First-principles data

Q: What does RPBE//r²SCAN+rVV10 give for the reaction O-H* + Ni(dmamp)2 → O-Ni(dmamp)* + Hdmamp (first ligand exchange; dmamp = 1-dimethylamino-2-methyl-2-propoxo) on α-cristobalite SiO2(101) with 4.9 Q3 silanols (single Si-OH) per nm² (1.63 nm² surface cell) (remark: not checked against measurements)?
A: The E_ads before reaction (negative = bound) is -0.17 eV, the overall reaction energy, from separated reactants to separated products is 0.35 eV, the reaction energy from separated reactants to adsorbed products, before desorption is 0.81 eV and the product desorption energy is -0.46 eV.